L12 scandium trialuminide, Li replacing Sc; RPBE (remark: not checked against measurements); V_rel: -2.6 Å³; rate of change of formation energy with (001) in-plane biaxial tensile strain: 21 meV/%; dE_f/dε (uniaxial stress ∥ [100], tensile ε > 0): 9 meV/%